At the PBE0 level, Li2YReO6 (R3) shows an electronic band gap at the PBE0 level of 4.33 eV.
At the DD-r2SCANH with spin-orbit coupling level, Li2ThC3N6 (P63/mcm, hexagonal) shows a DD-r²SCANH direct–fundamental gap difference Eg,dir − Eg of 0.13 eV.
According to DFT (PBEsol), Nb2CN (R-3m) has a logarithmically averaged phonon energy ħω_log of 26.1 meV, a London penetration depth λL in the clean limit of 38 nm, a ξ_clean of 74 nm, a superconducting gap variation over the Fermi surface of 28 % and a λ⟨ω²⟩ of 954 meV².
At the r2SCAN meta-GGA level, AuSb7Te (P3m1) shows an E_hull (compound itself excluded from the hull) of 43 meV atom⁻¹ and a DOS(EF) of 0.40 per eV per atom.